{"compound": "clean Mo(100) surface after uptake of 15.2 N atoms/nm²", "system": "removal of one surface atom as Mo(g), simulation cell with a 0.79 nm² cross-section parallel to the surface", "method": "r2SCAN+rVV10", "remark": "not checked against measurements; a rebuilt layer, which a real surface needn't reach; an upper bound; r2SCAN+rVV10's magnetism here may be an artefact", "lowest removal energy found among the sites, with any ligands supplied by the surface [eV]": 5.81}
{"compound": "the aqueous cleavage of the Si-Sn bond of SiH2(OH)-SnH3 (a cluster model of SiGeSn) by HF2⁻", "system": "3 further explicit waters, etchant at 1 mol/L, direct path with no adduct", "method": "r2SCAN-D4/SMD//B3LYP-D4", "remark": "this method missed its lab check", "Gibbs free energy change at 25 °C from the separated reactants to transition state 4 (in which 2 H transfers occur) [kJ/mol]": -6.2, "relative Gibbs energy of the post-reaction complex (25 °C, separated reactants as zero) [kJ/mol]": -82.1}
{"compound": "clean C54 TiSi₂(001) surface", "system": "Ru atom (bonded to 4 O, and to Si of the surface) of intact adsorbed RuO4, θ = 0.64 nm⁻²", "method": "r2SCAN ΔSCF on r2SCAN+rVV10 geometries", "remark": "its lab check passed, but had no case like this; the thin slab distorts; the surface is metastable, as it has a lower form; partly dissociated, with a bond stretched by over 18%; its calibration, in a metal, may not carry over; at best metastable, as a reacted form is lower; a bond of the surface opens; less sure for a transition metal in a compound", "E_B(Ru 3d5/2) (E_F = 0, calibrated to one experimental line) [eV]": 279.80}
{"compound": "the reaction TaF2* + H* → TaF* + HF* on Al-terminated Al3Ta(110)", "method": "rev-vdW-DF2", "remark": "this method missed its lab check; the saddle is only one stage's, and another may be higher; DFT didn't follow the whole path", "activation energy relative to the separately adsorbed reactants [eV]": 1.82}
{"compound": "Mo(C6H6)2 adsorbed on amorphous SiO2 with 2.1 OSiMe3 and 2.1 OH per nm²", "system": "coverage 0.69 per nm², intact", "method": "r2SCAN+rVV10", "remark": "one small patch, and a learned potential made the glass; the surface is metastable, as it has a lower form", "surface distortion energy [eV]": 0.22, "adsorbate strain energy (distortion/interaction analysis) [eV]": 0.05, "interaction energy between the deformed adsorbate and the deformed surface [eV]": -1.16, "E_ads,nl (nonlocal dispersion part of the adsorption energy) [eV]": -0.65}
{"compound": "GeO₂ (rutile)", "system": "stress-free, space group P42/mnm, the ideal rutile cell's axes a ≤ b", "method": "GGA-PBEsol", "remark": "the same calculation in PBEsol on the r2SCAN+rVV10 structure missed its lab check", "high-frequency dielectric constant along a": 4.30, "ε_∞ along b": 4.30, "ε_∞ (E ∥ c)": 4.61}
{"compound": "wurtzite-type ZnO with lithium substituted on 4.17% and boron on 4.17% of the cation sites", "system": "fully relaxed, single Zn₄₄Li₂B₂O₄₈ SQS", "method": "r²SCAN", "remark": "not checked against measurements", "a [Å]": 3.198, "c-axis lattice parameter [Å]": 5.157}
{"compound": "reaction Al(CH₃)Br(a) → Al(CH₃)(a) + Br(a) on Al-terminated γ-TiAl(110)", "method": "optB88-vdW//rev-vdW-DF2", "remark": "this method puts whole depositions too far uphill", "reaction energy relative to isolated adsorbed species, without coadsorbate interactions [eV]": 0.07}